DFT results

HSE06 predicts that GaAl3Te6 [P1] has a theoretical Eg of 1.7 eV.
r²SCAN predicts that Be₆Li [P6̄m2] has a formation enthalpy of 0.1 eV per atom.